Crystal & Case & Method & Remark & Formation energy in charge state +2 [eV] & Formation energy in charge state +1 [eV] & Formation energy in charge state 0 [eV] & Formation energy in charge state -1 [eV] \\
\hline
a-Hf0.3333O0.6667 & selenium-on-oxygen substitution, mean over defect sites, Fermi level at the valence band maximum, relative to trigonal Se and gas-phase O2 molecules & DFT (r2SCAN) & the same calculation in HSE06 failed its lab check; a learned potential made the glass & 1.51 & 3.66 & 4.88 & 8.94 \\